Computed values

compound; space group; case; method; result
Ti3Co2Al3; P-62m; (10-10) slab, 17.4 Å film; PBEsol; surface energy 2.55 J m-2
ScNi2B2C; -; (100) slab, about 8 Å thick (on the ordered crystal's own axes); PBEsol; "lattice parameter a 3.349 Å; length of lattice vector b 10.56 Å; average nearest-neighbor distance 1.795 Å; thickness d from the bottommost to the topmost atom 6.757 Å"